DFT results

| formula | space group | method | result | observed |
|---|---|---|---|---|
| PaScTc2 | Fm-3m | r2SCAN+rVV10 | magnetization M 0.00 Bohr magnetons per atom | - |
| Rb2TcI4Br2 | I4/mmm | r2SCAN+rVV10 | maximum local magnetic moment 2.20 μ_B; μ_0M_s 0.00 T; ferromagnetic stabilization energy relative to the lowest competing magnetic order -14 meV per magnetic atom | - |
| MgSb2Te4 | R-3m | r2SCAN+rVV10 | magnetization M 0.00 Bohr magnetons per atom | - |
| ordered CdSn0.5Si0.5P2 | I-4 | the study of doping limits (r2SCAN+rVV10, against HSE06's band edges) | lowest Fermi level attainable by p-type doping, referenced to the VBM 0.30 eV; E_C − E_F at the n-type doping limit 0.34 eV | - |
| Si | Ia-3 | r²SCAN | bulk elastic modulus 92 GPa | bulk modulus = 117 GPa (Si-III (bc8), pressure derivative fixed at 5, compression) |
| Lu3HgSn6 | Cmmm | r2SCAN+rVV10 | elastic shear modulus 39 GPa; elastic modulus 99 GPa | - |
| ZrNbGe | Pnma | r²SCAN | average volume per atom 18.6 Å3/atom | - |
| ZnGaAsS | R3m | r²SCAN | computed band gap 1.46 eV | - |